Simulation summary

According to MS-PBEl, zeta′-Au5Sn ([0001], [1-100] shear strain component = +1.5%) (remark: doubtful) has an E_strain of 0.462 meV per atom.

At the HSE06 level, Ni2CoSi (F-43m) shows a bulk modulus B0 of 247 GPa.

At the HSE12s level, HfSn2PtS8 (C2/m) shows a calculated band-gap energy of 1.60 eV.

At the WC level, HfZrSbP (P-6m2, hexagonal) shows an electronic density of states near the Fermi level (within about 0.2 eV) of 0.235 states/eV per atom.

According to PET-MAD-S 1.6 (machine-learned potential), BaGeBr6 (Fm-3m, cubic) (remark: without LO-TO splitting) has a highest phonon wavenumber at q = 0 (without LO–TO splitting) of 208 cm-1.

At the DD-r²SCANH level, Sr2TeSeV4O16 (C2/m, monoclinic) (pressurized to 6 GPa) shows a calculated band-gap energy of 2.37 eV.

At the r2SCAN level, GeC (P3m1) (remark: doubtful: the cell isn't fully relaxed) shows a heat of formation of 0.31 eV/atom.

At the PBE+U level, ScV3CoO8 (Cc, monoclinic) shows a heat of formation of -2.62 eV/atom.